{"compound": "Y3NiZn2Al3(10-10) surface", "space_group": "P-62m", "system": "18.0 Å slab", "method": "DFT-HSE06", "work function [eV]": 2.95}
{"compound": "CaYS2", "space_group": "P63/mmc", "system": "(11-20) surface, 3.9 Å film", "method": "DFT (LDA)", "work function [eV]": 3.00}
{"compound": "ZrReS4", "space_group": "C2/m", "system": "freestanding sheet, 3 ML", "method": "DFT-r2SCAN", "work function [eV]": 5.92}
{"compound": "nickel monosilicide", "system": "(001) slab, approx. thickness 8 Å, Co instead of the outermost Ni", "method": "DFT-r2SCAN", "work function [eV]": 4.55}
{"compound": "Ag3Cu2(101) surface", "space_group": "P4/nmm", "system": "8.4 Å slab", "method": "HSE12", "remark": "doubtful", "work function [eV]": 4.11}
{"compound": "TiNbO4", "space_group": "I41md", "system": "(110) surface, 4.7 Å film", "method": "DFT (LDA)", "work function [eV]": 4.41}
{"compound": "Ta3W2Ru(101) surface", "space_group": "P4/mmm", "system": "12.1 Å slab", "method": "DFT-HSE06", "work function [eV]": 3.79}
{"compound": "PdTa2Te6", "space_group": "C2/m", "system": "freestanding sheet, 1L", "method": "optPBE-vdW", "work function [eV]": 4.88}
{"compound": "MgHfNiCu", "space_group": "F-43m", "system": "(110) surface, 4.4 Å film", "method": "SG4", "work function [eV]": 3.74}
{"compound": "V3C(010) surface", "space_group": "Pnma", "system": "6.5 Å slab", "method": "r²SCAN+rVV10", "work function [eV]": 4.20}
{"compound": "V2CrCo", "space_group": "P4/mmm", "system": "(110) surface, 4.1 Å film", "method": "DFT-PBEsol", "work function [eV]": 4.63}
{"compound": "TiV2", "system": "(10-10) film, about 13 Å thick, with Nb for the outermost V", "method": "HSEsol", "work function [eV]": 3.97}
{"compound": "rhombohedral barium bismuth oxide(10-10) surface", "system": "5.3 Å slab", "method": "r²SCAN+SOC", "work function [eV]": 4.87}
{"compound": "Ba3Sr", "system": "(001) film, about 14 Å thick ({110} on the underlying cubic axes), with Ca for the outermost Ba", "method": "DFT-PBEsol", "work function [eV]": 2.57}
{"compound": "PtCuGa4", "space_group": "P4/mmm", "system": "(101) surface, 13.5 Å film", "method": "BEEF-vdW", "work function [eV]": 4.47}
{"compound": "Nb2NiAl3(10-10) surface", "space_group": "P63/mmc", "system": "4.4 Å slab", "method": "DFT-HSE06", "work function [eV]": 4.14}